First-principles data

1. the reaction Ir(cod)* → Ir(cyclo[CH2CH2CHCHCH2CHCHCH])* + H* on Al/Ir-terminated IrAl(110), cod: 1,5-cyclooctadiene: rev-vdW-DF2 (remark: this method puts whole depositions too far uphill) reaction energy relative to isolated adsorbed species, without coadsorbate interactions 0.12 eV
2. the reaction CH3N(CH)CH3* → N(CH3)2* + CH* on Al-terminated Al3Ti(110): RPBE//rev-vdW-DF2 (remark: not checked against measurements) reaction energy relative to isolated adsorbed species, without coadsorbate interactions -0.81 eV